{"formula": "a-HfO2 on a-SiO2 (model 2)", "case": "Hf atom (bonded to 5 O at 1.91 to 2.38 Å; 1.3 Å into the amorphous HfO2 from the interface) in a stack", "xc": "DFT-HSE06", "remark": "one small model of the interface", "ground-state IAO charge of Hf [e]": 1.62}